Calculated properties

At the LDA level, Ag shows a ⟨v$_F$⟩ of 14.15 10⁵ m/s. At the r2SCAN+D3(BJ) level, InGaNAs (R3m, #160) (remark: doubtful) shows a ⟨v$_F$⟩ of 3.595 10⁵ m/s.